orthorhombic Sc2O2S (Fddd)
functional: r²SCAN + SOC
r2SCAN gap with SOC: 2.82 eV

orthorhombic Pd6Au5Bi (Immm)
functional: r²SCAN
electric field gradient V_zz at Bi: -25.4 ×10²¹ V/m²
EFG asymmetry parameter η at the Bi site: 0.29
magnitude of e²qQ/h at the Bi site: 259 MHz
frequency of the uppermost Bi NQR line: 42.8 MHz

Tb3MnB7 (Cmcm)
functional: r²SCAN
C11: 328 GPa
C12: 83.4 GPa
C13: 72.2 GPa
C22: 319 GPa
C23: 77.3 GPa
C33: 357 GPa

tetragonal BaSrIn (I4mm)
functional: r²SCAN
per-atom electron population of the occupied Ba(5p) states: 6.0
normalized first moment of the occupied Ba 5p projected density of states about E_F: -14.49 eV
per-atom electron population of the occupied In(5s) states: 1.7
normalized first moment of the occupied In 5s projected density of states about E_F: -5.12 eV
per-atom electron population of the occupied In(5p) states: 3.0
normalized first moment of the occupied In 5p projected density of states about E_F: -1.08 eV

tetragonal CaHfNbIr2 (I-4m2)
functional: r²SCAN
ΔH_f: -0.69 eV/atom

V3PdAu (I4mm)
functional: r²SCAN
total magnetic moment per atom: 0.00 Bohr magnetons per atom

VCl5 (P-1)
functional: r²SCAN+rVV10 shifted to the HSE06 gap
refractive index n (λ → ∞): 2.52
electronic contribution to the dielectric constant: 6.36
refractive index n (λ = 589 nm): 3.45
optical birefringence (λ → ∞): 0.335
birefringence at 589 nm: 0.920
energy at which direct absorption first reaches 1 per micrometre: 2.13 eV

orthorhombic MgNb2O6 (Pbcn)
functional: r²SCAN
electric field gradient V_zz at Mg: 0.40 ×10²¹ V/m²
EFG asymmetry parameter η at the Mg site: 0.92
magnitude of e²qQ/h at the Mg site: 1.91 MHz
frequency of the uppermost Mg NQR line: 0.511 MHz
electric field gradient V_zz at Nb: 7.58 ×10²¹ V/m²
EFG asymmetry parameter η at the Nb site: 0.25